| Formula | Symmetry | Case | lab value | Method | Remark | Specific surface energy [J m-2] |
|---|---|---|---|---|---|---|
| NiCoHfSi2 | #119 | (100) surface, slab thickness = 5.5 Å | - | PBEsol | - | 2.6 |
| AlGaScN3 | #44 | (010) surface, slab thickness = 6.6 Å | - | PET-OMat-S (machine-learned potential) | - | 0.9 |
| Al2Zn | #164 | (10-10) surface, slab thickness = 7.3 Å | - | PBEsol | - | 1.0 |
| Ni2H | #166 | (11-20) surface, slab thickness = 6.4 Å | - | LDA | doubtful: it includes the strain energy of another functional's geometry | 2.5 |
| MoWTa | #65 | (010) surface, slab thickness = 20.3 Å | - | PBE | - | 3.0 |
| zircon-type ZrSiO4 | - | (110) surface, slab thickness = 4.7 Å | - | MACE-MPA-0 (machine-learned potential) | - | 1.1 |
| HZO (HfZrO4) | #4 | (001) surface, slab thickness = 5.2 Å | - | PBE | doubtful: it includes the strain energy of another functional's geometry | 2.1 |
| barium monosilicide (BaSi) | #63 | (001) surface, slab thickness = 10.2 Å | - | LDA | - | 0.8 |
| Al2AsSb | P-4m2 | (100) surface, 14.8 Å film | - | PET-MAD-S 1.6 (machine-learned potential) | - | 0.7 |
| yttrium monophosphide (YP) | #225 | (001) surface, slab thickness = 11.2 Å | - | PET-OMat-S (machine-learned potential) | - | 0.7 |
| CV2 | #164 | (10-10) surface, slab thickness = 12.4 Å | - | PET-OMat-S (machine-learned potential) | - | 3.2 |
| hexagonal close-packed aluminum | - | (10-10) surface, slab thickness = 9.8 Å | Al (fcc, Fm-3m): mean surface energy 1.169 J/m² (polycrystal, ultrasonic measurement) | PBEsol | - | 1.0 |
| Ga2NAs | P3m1 | (11-20) surface, 5.4 Å film | - | PBEsol+D3(BJ) | doubtful: it includes the strain energy of another functional's geometry | 0.9 |
| LaSO | #64 | (110) surface, slab thickness = 10.7 Å | - | PBEsol+D3(BJ) | doubtful: it includes the strain energy of another functional's geometry | 1.3 |
| Cd3S2Se | #164 | (11-20) surface, slab thickness = 7.7 Å | - | LDA | doubtful: it includes the strain energy of another functional's geometry | 0.7 |
| Zn2PI | R3m | (11-20) surface, 4.0 Å film | - | PBEsol | - | 0.3 |
| Cu3Zn2 | Immm | (001) surface, 20.0 Å film | - | PBEsol | doubtful: it includes the strain energy of another functional's geometry | 1.7 |
| AlBN2 | #156 | (11-20) surface, slab thickness = 8.6 Å | - | r2SCAN+rVV10 | doubtful: it includes the strain energy of another functional's geometry | 1.3 |
| BiLaOSe2 | #129 | (100) surface, slab thickness = 6.2 Å | - | PET-OMat-S (machine-learned potential) | - | 0.6 |
| GaCaLiAs2 | #156 | (11-20) surface, slab thickness = 4.2 Å | - | PET-MAD-S 1.6 (machine-learned potential) | - | 0.6 |
| NbScSi2 | #26 | (010) surface, slab thickness = 10.4 Å | - | PBE | - | 1.9 |
| Al4Ni3 | #12 | (001) surface, slab thickness = 13.6 Å | - | PBE | doubtful: it includes the strain energy of another functional's geometry | 1.4 |
| CuAl2 | #164 | (10-10) surface, slab thickness = 4.9 Å | - | PBE | doubtful: it includes the strain energy of another functional's geometry | 1.0 |
| B20 nickel monosilicide | #198 | (001) surface, slab thickness = 6.8 Å | - | r2SCAN | doubtful: it includes the strain energy of another functional's geometry | 1.0 |